First-principles data

| Crystal | Symmetry | System | Functional | Remark | Result |
|---|---|---|---|---|---|
| a-Ga₂O₃ | - | Ga atom (neighbours O at 1.82, 1.84, 1.87 and 1.87 Å; nearest metal Ga at 3.09 Å; 4.13 Å from the defect) at an O vacancy holding one H (charge 0; as H on metal; the missing O was bonded to 3 Ga; nearest metals Ga at 1.7 Å, Ga at 2.5 Å, Ga at 2.7 Å, Ga at 3.2 Å and Ga at 3.7 Å) | r2SCAN | a learned potential made the glass; this form is never the stable one in HSE06 | l = 0 component of the spin population in the atom's PAW augmentation sphere 0.004 electrons; α minus β p-electron population in the atom's PAW sphere 0.003 electrons; d spin density integrated over the atom's PAW sphere 0.001 electrons |
| O/Mo(110) (2×1), θ = 0.5 ML, threefold-hollow adsorption | - | one impact of a neutral 50 eV Ar atom, incident along the normal, on a line that passes 0.97 Å from Mo 0.1 Å below the top and 1.70 Å from Mo at the top, slab at 0 K | RPBE molecular dynamics | not checked against measurements; one trajectory, not a mean | largest depth attained by Ar along the inward normal from the uppermost host atom (negative above it) -0.35 Å; highest recoil energy among substrate atoms 14.42 eV |
| hydroxylated monoclinic HfO2(001), with 7.6 bridging OH per nm² | - | surface O atom (bonded to 2 Hf, and to Al of the adsorbate; 0.6 Å below the adsorbate-free surface's top heavy atom) beside the adsorbed product of the step O-H* + AlCl3 → O-AlCl2* + HCl, coverage 0.95 per nm² | r2SCAN+rVV10 | the product may have lower forms | d_min(O–Hf) 2.08 Å; longest O-Hf bond distance 2.19 Å; O–Al bond length to the adsorbate 1.80 Å |
| reactant adduct in the vapor-phase protolysis step WBr₅ + PH₃ → W(PH₂)Br₄ + HBr | - | doublet | PW6B95-D3(BJ)//ωB97X-D3(BJ) | not checked against measurements; strong spin-orbit coupling is left out | ΔH_298 with respect to the isolated reactants -77.8 kJ/mol |
| an N dangling bond (backed by two Si) near the interface of nitrided SiO2 on Si(110) | - | 0.3 Å into the amorphous SiO2 from interface 2, total charge 0, reaction: N-H + H′2 → N-H′ + HH′ | HISS + transition-state theory with a kT/h prefactor | one path at one site in one model; the same calculation in HSE06 missed its lab check | log10(kf/s⁻¹) with zero-point energy correction at 125 °C -29.0; log10(kf/s⁻¹) with zero-point energy correction at 400 °C -11.6; log10 of the backward rate constant in s⁻¹, including ZPE correction, at 125 °C -29.0; log10 of the backward rate constant in s⁻¹, including ZPE correction, at 400 °C -11.6 |
| reaction PtCl2(CO)2* → PtCl2(CO)* + CO* on Si-terminated PtSi(011) (axes b < a < c) precovered with 3.8 N(CH3)2 per nm² | - | 1.58 nm² cell | RPBE//rev-vdW-DF2 | any barrier to entering the layer is left out; DFT didn't follow the whole path | TS energy vs. gas-phase reactant 1.88 eV |
| amorphous Al2O3 on amorphous InGa3Zn2O8 | - | added O atom (bonded to 1 Ga at 1.89 Å, 1 Zn at 2.02 Å and 2 In at 2.20 to 2.36 Å; 6.4 Å into the amorphous InGa3Zn2O8 from the interface) at interstitial O (charge 0; 6.4 Å into the amorphous InGa3Zn2O8 from the interface) in a stack | HSE06 | one small model of the interface; includes a wider rearrangement of the stack; atoms move off their sites | ground-state intrinsic atomic orbital charge q_IAO of O -0.92 e |
| a-In₂O₃ | - | 9 O atoms (those within 4 Å of the defect) at an O vacancy (charge +2; the missing O was bonded to 3 In; nearest metals In at 2.1 Å, In at 2.2 Å, In at 2.5 Å, In at 3.4 Å and In at 3.8 Å) | r2SCAN | not checked against measurements; a learned potential made the glass; without the cell's charged background, about 0.2 eV higher per unit of positive charge | average initial-state O 1s core-level binding energy shift relative to the same atoms in the defect-free structure 0.26 eV |
| α-cristobalite SiO₂(101), 4.9 Si-H nm⁻² | - | O atom (in HO2; bonded to O, and to Si of the surface) of reacted O2 (turned into HO2 (with H from the slab, on Si)), coverage 0.61 per nm² | r2SCAN on r2SCAN+rVV10 geometries | other products may be lower; less sure, as electrons probably drifted into a level that the hole pulls down | Q_Bader of O (final state, incl. core-hole charge) -0.41 e; core-hole-induced increase in the adsorbate's Bader electron count (overestimates CT) 0.27 |
| reaction Al(N(CH3)2)(CH3)2* → Al(N(CH3)2)(CH3)* + CH3* on Al-terminated D023-ZrAl3(110) | - | - | optB88-vdW//rev-vdW-DF2 | the same calculation in rev-vdW-DF2 missed its lab check; no saddle, as the path falls straight to the products; the top lies below the separated reactants or products | top of the proposed energy profile, referenced to the adsorbed reactant -0.05 eV; highest energy on the proposed pathway, relative to the vapor-phase reactant -2.02 eV |
| CH₃N(CH)CHCH* fragmentation step giving CH₃NCH* + C₂H₂* on a CoSi₂(110) slab with an Co/Si mixed termination | - | - | rev-vdW-DF2 | this method missed its lab check | activation energy from the adsorbed reactant 0.88 eV |
| clean InN(0001)-2×2 with In adatoms | - | reaction HCl(g) → Cl* + H* (dissociative adsorption; Cl goes to the In adatom and H to the In rest atom) at an adatom and the nearest rest atom (bare In and bare In), 1.30 nm² cell | r2SCAN+rVV10 | not checked against measurements; its electronic state is in doubt; the path was followed in a higher electronic state | reaction energy relative to the separated reactants -1.78 eV |
| Ru(0001) with no preadsorbed species | - | band of the bend of CH bonded to two C and Ru (the 6th highest in wavenumber of 7 such; 3 modes per cell) at the reacting site after the step RuCp2 → Ru(C5H5)* + C5H5*, 1.0 nm² cell | PBEsol | not checked against measurements; the product may have lower forms | infrared intensity I⊥ (per cell, field perpendicular to the surface plane) 0.2 km/mol |
| tetragonal zirconia | P4₂/nmc | cobalt dopant on a zirconium site, in the growth that favours it most, with chemical potentials relative to the elements of -1.77 eV for Co and -8.96 eV for Zr | r2SCAN with HSE06 band edges | not checked against measurements | defect formation energy of the -1 charge state for EF at the valence band edge 4.12 eV; defect formation energy of the -2 charge state for EF at the valence band edge 6.62 eV; defect formation energy of the -3 charge state for EF at the valence band edge 12.32 eV; defect formation energy at mid-gap 0.91 eV |
| gaseous SiH(NH2)3 | - | name: triaminosilane | binary-encounter-Bethe (BEB) theory on Hartree-Fock orbitals with an ωB97M-V threshold | this method missed its lab check | peak electron-impact TICS 10.9 Å² |
| bare Al(111) | - | ordered monolayer of the thiol C6H6S (R-SH → RS* + ½ H2, R = phenyl), 4.84 molecules per nm², 2 per cell | optB88-vdW on rev-vdW-DF2 geometries | this kind of calculation missed its lab check; such changes were mostly too negative; noisy by about 0.05 eV; a thicker slab binds a little more weakly | work-function modification Δϕ due to the coating -0.74 eV |
| isolated W(ads) at step B (triangular microfacet) of Re(0001) | - | - | transition-state theory on r2SCAN+rVV10 | this method missed its lab check on barriers | on-terrace surface-diffusion hopping rate per path at 25 °C 950000 s⁻¹; on-terrace surface-diffusion hopping rate per path at 100 °C 1.8e+07 s⁻¹; on-terrace surface-diffusion hopping rate per path at 250 °C 5.1e+08 s⁻¹; on-terrace surface-diffusion hopping rate per path at 400 °C 3.3e+09 s⁻¹ |
| a Si vacancy near the interface of HfO2 on Si(001) | - | 4.6 Å into the Si from interface 2, the lower (001) face of Si against HfO2, at a site bonded to 4 Si | HSE06 | one site in one model | net spin moment, q = +1 1 μ_B; d_min(Si–Si) across the vacancy, q = +1 2.73 Å; largest atomic Hirshfeld spin population, on Si, charge state +1 0.42 μ_B |
| tetragonal molybdenum disilicide | I4/mmm | freestanding 2.94 nm thick membrane with (110) surface orientation, made, 13 atomic layers, with 5.6 H atoms/nm² adsorbed in an ordered layer on the top face | RPBE on rescaled r2SCAN geometries | - | DOS at EF per conductor atom 0.197 states/(eV atom) |
| HZO | Pc | tungsten dopant on a hafnium site, polar orthorhombic phase, Hf and Zr in alternate (001) planes, charge -1, spin 3/2, about C1 symmetry, nucleus: W with 6 O at 2.06 to 2.21 Å, part of the defect and with the most spin | r2SCAN on HSE06 geometries | transition-metal guests' couplings missed their lab check; the orbital term is left out, and may be large; the isotropic part lacks core polarization; in a test radical the isotropic part was over 25% off the all-electron value | b(¹⁸³W) (hyperfine tensor with A∥ = a + 2b) -2.13 MHz |
| amorphous indium-gallium oxide (1:5 In:Ga) | - | Ga atom (bonded to 4 O at 1.81 to 1.86 Å) (the lower in coupling of 2 such), defect-free, quenched sample 3 | LAK on r2SCAN geometries | such values missed their lab check; a learned potential made the glass | NQCC C_Q for Ga-71 -16.7 MHz |
| orthorhombic titanium disilicide | Cmcm | scandium dopant on a titanium site, rich limits set by the pure elements or spontaneous vacancies, ignoring other compounds | optB86b-vdW on r2SCAN geometries | not checked against measurements | solution energy of Sc under Ti-rich conditions, relative to bulk Sc 0.09 eV; solution energy of Sc under Si-rich conditions, relative to bulk Sc -1.61 eV |
| rutile TiO2 with 2 Ga for Ti and 1 O vacancy in 8 formula units | - | lowest arrangement found, (101) film clamped to the lattice of MoO2, space group P1 | r2SCAN+rVV10 | not checked against measurements; for one orientation of the dopants; the film keeps a shear from its dopants' order | strain applied to the film plane via the basal-plane lattice parameter (tension positive) 5.84 %; εin-plane imposed through lattice constant c (tensile strain positive) -6.49 % |
| a-InGaZnO (In:Ga:Zn = 2:2:1) with one O atom replaced by N | - | at an O site originally bonded to Ga at 1.85 Å, Ga at 1.86 Å, In at 2.25 Å | HISS | a learned potential made the glass; not checked against measurements, and a related check on crystals missed; a single hole may be bound too weakly; one site in one model; includes a lasting rearrangement of the glass | effective electron–electron correlation energy U 0.53 eV |